Calculated properties

Q: What does MACE-MPA-0 (machine-learned potential) give for rutile-type ZrO2 (P42/mnm)?
A: The energy relative to the Pbcn phase is 17.79 meV per atom.